{"compound": "wurtzite aluminum nitride", "system": "germanium-calcium pair (Ge_Al–Ca_Al), charge -1, spin 1/2, about C1 symmetry, nucleus: N with 3 Al at 1.88 to 1.90 Å and 1 Ge at 2.00 Å, 2.0 Å from the atom with the most spin", "method": "HSE06 hybrid DFT", "remark": "this charge is never the stable one", "site-projected net spin of p character (PAW sphere) [electrons]": 0.083}
{"compound": "baddeleyite-type hafnium oxide", "system": "tantalum-magnesium pair (Ta_Hf–Mg_Hf), charge -2, spin 1/2, about C1 symmetry, nucleus: O with 1 Hf at 1.97 Å, 1 Ta at 1.99 Å and 1 Mg at 2.15 Å, 1.99 Å from the atom with the most spin", "method": "HSE06 hybrid DFT", "site-projected net spin of p character (PAW sphere) [electrons]": 0.003}
{"compound": "alpha-Al2O3", "space_group": "R-3c", "system": "La on Al's site next to La on Al's site, charge +1, spin 1/2, about C1 symmetry, nucleus: O with 4 Al at 1.84 to 1.99 Å, 2.57 Å from the atom with the most spin", "method": "HSE06 hybrid DFT", "site-projected net spin of p character (PAW sphere) [electrons]": 0.021}
{"compound": "rutile GeO2", "space_group": "P42/mnm", "system": "Hg on Ge's site, charge +1, spin 1/2, about D2h symmetry, nucleus: O with 2 Ge at 1.83 Å and 1 Hg at 2.08 Å, 2.08 Å from the atom with the most spin, mean of 2 alike", "method": "HSE06 hybrid DFT", "site-projected net spin of p character (PAW sphere) [electrons]": 0.205}
{"compound": "HfZrO4", "space_group": "Pc", "system": "C on O's site next to W on Hf's site, polar orthorhombic phase, Hf and Zr in alternate (001) planes, charge +1, spin 1/2, on the O site with 2 Hf and 1 Zr at a mean 2.11 Å, about C1 symmetry, nucleus: O with 1 Hf at 2.14 Å, 2 Zr at 2.17 to 2.30 Å, 1 W at 2.18 Å and 1 O at 2.44 Å, 2.59 Å from the atom with the most spin", "method": "HSE06 hybrid DFT", "remark": "this charge is never the stable one", "site-projected net spin of p character (PAW sphere) [electrons]": 0.052}
{"compound": "monoclinic ZrO2", "space_group": "P21/c", "system": "C on O's site next to N on O's site, charge +2, spin 1/2, on the O site with 3 Zr at a mean 2.09 Å and the O site with 3 Zr at a mean 2.09 Å, about C1 symmetry, nucleus: O with 4 Zr at 2.09 to 2.32 Å, 4.09 Å from the atom with the most spin", "method": "HSE06 hybrid DFT", "site-projected net spin of p character (PAW sphere) [electrons]": 0.011}
{"compound": "h-boron nitride", "space_group": "P63/mmc, hexagonal", "system": "aluminum-aluminum pair (Al_B–Al_B), at the measured lattice, charge +1, spin 1/2, about C2 symmetry, nucleus: N with 2 B at 1.42 to 1.43 Å and 1 Al at 1.77 Å, 2.63 Å from the atom with the most spin, mean of 2 alike", "method": "HSE06 hybrid DFT", "site-projected net spin of p character (PAW sphere) [electrons]": 0.063}
{"compound": "α-quartz silica", "system": "sodium-boron pair (Na_i–B_Si), charge +1, spin 1/2, about C1 symmetry, nucleus: O with 1 Si at 1.67 Å and 1 Na at 2.26 Å, with the most spin", "method": "HSE06 hybrid DFT", "remark": "not fully relaxed", "site-projected net spin of p character (PAW sphere) [electrons]": 0.710}